First-principles data

| Crystal | Symmetry | Case | Theory | Result |
|---|---|---|---|---|
| ZrTiSi2 | P21/m | +1% biaxial strain in the (010) plane | DFT (PBE) | distance from Si to its farthest first-shell neighbor 2.896 Å; out-of-plane strain normal to (010) -0.741 % |
| SiSn | Imm2 | -1% uniaxial strain along [100] | DFT (PBEsol) | distance from Si to its farthest first-shell neighbor 2.601 Å; mean transverse normal strain 0.225 % |
| Si2GeO6 | C222 | -1% biaxial strain in the (010) plane | DFT (r2SCAN) | distance from Si to its farthest first-shell neighbor 1.610 Å; out-of-plane strain normal to (010) 1.245 % |
| WGeSiO6 | P2, No. 3 | -2% isotropic strain within the (001) plane | DFT (PBE) | distance from Si to its farthest first-shell neighbor 1.637 Å; out-of-plane strain normal to (001) 1.493 % |
| HfSnSi2O8 | P2, No. 3 | +1% isotropic strain within the (010) plane | DFT (PBE) | distance from Si to its farthest first-shell neighbor 1.921 Å; out-of-plane strain normal to (010) -0.959 % |
| sodium silicide (NaSi) | C2/c, No. 15 | +2.4% isotropic strain within the (001) plane | DFT (PBEsol) | distance from Si to its farthest first-shell neighbor 2.478 Å; out-of-plane strain normal to (001) -1.910 % |
| Ta3TiSi8 | C222 | +1.2% uniaxial strain along [010] | DFT (r2SCAN) | distance from Si to its farthest first-shell neighbor 3.241 Å; mean transverse normal strain -0.403 % |
| Al2GeSiO7 | Cm, No. 8 | +1% isotropic strain within the (001) plane | DFT (PBE) | distance from Si to its farthest first-shell neighbor 1.703 Å; out-of-plane strain normal to (001) -0.767 % |